Ag1 Bi2 O6 Rh1 (R3, #146), hole-type charge carriers by r2SCAN with spin–orbit coupling (remark: The undoped crystal's own electrons and holes change the coefficient by 10 μV/K or more up to 10¹⁹ per cm³ at 300 K, up to 10²⁰ at 600 K and up to 10²¹ at 900 K, and the second set's often at heavier doping and lower temperature too. Those values, of which some even have their sign reversed, hang on the gap, and on giving electrons and holes the same relaxation time. r2SCAN usually makes a gap too narrow. HSE06 gives these bands a gap of 0.86 eV) → Seebeck coefficient at 600 K (doping 1e+18 per cm³) -110 μV/K, Seebeck coefficient at 600 K (doping 1e+19 per cm³) -80 μV/K, Seebeck coefficient at 600 K (doping 1e+20 per cm³) 176 μV/K, Seebeck coefficient at 600 K (doping 1e+21 per cm³) 166 μV/K
Ag1 Rh1 S2 (R3̄m, #166), hole-type charge carriers by HSE06 with spin–orbit coupling → Seebeck coefficient at 600 K (doping 1e+21 per cm³) 173 μV/K
Ir1 La1 O3 (Pnma, #62), hole-type charge carriers by r2SCAN with spin–orbit coupling (remark: The undoped crystal's own electrons and holes change the coefficient by 10 μV/K or more up to 10¹⁹ per cm³ at 900 K, and the second set's often at heavier doping and lower temperature too. Those values hang on the gap, and on giving electrons and holes the same relaxation time. r2SCAN usually makes a gap too narrow. HSE06 gives these bands a gap of 2.16 eV) → Seebeck coefficient at 600 K (doping 1e+18 per cm³) 715 μV/K, Seebeck coefficient at 600 K (doping 1e+19 per cm³) 518 μV/K, Seebeck coefficient at 600 K (doping 1e+20 per cm³) 323 μV/K, Seebeck coefficient at 600 K (doping 1e+21 per cm³) 148 μV/K
KYO2 (R-3m), electrons by HSE06 with spin–orbit coupling → Seebeck coefficient at 600 K (doping 1e+18 per cm³) -639 μV/K, Seebeck coefficient at 600 K (doping 1e+19 per cm³) -442 μV/K, Seebeck coefficient at 600 K (doping 1e+20 per cm³) -249 μV/K, Seebeck coefficient at 600 K (doping 1e+21 per cm³) -93 μV/K